- TaZr₄Hf₃N₈ (space group R3̄m, No. 166): DFT-r2SCAN intraband plasma frequency 7.39 eV, rms Fermi velocity ⟨v_F²⟩^(1/2) 8.77 ×10⁵ m/s, λ × ρ0 8.22 ×10⁻¹⁶ Ω m², smallest intraband plasma frequency 7.34 eV, Drude plasma energy (maximum over directions) 7.48 eV, ρ × λ (best axis) 7.98 ×10⁻¹⁶ Ω m²
- Hf5In3B (space group P63/mcm): DFT-r2SCAN intraband plasma frequency 2.85 eV, rms Fermi velocity ⟨v_F²⟩^(1/2) 3.69 ×10⁵ m/s, λ × ρ0 23.8 ×10⁻¹⁶ Ω m², smallest intraband plasma frequency 1.48 eV, Drude plasma energy (maximum over directions) 4.48 eV, ρ × λ (best axis) 10.3 ×10⁻¹⁶ Ω m²